Calculated properties

| Formula | Space group | System | Theory | Work function [eV] |
|---|---|---|---|---|
| Ba-Pd-Zn-Al compound BaPdZnAl | R3m, no. 160 | (11-20) facet, film thickness 8.7 Å | GGA-PBEsol | 2.90 |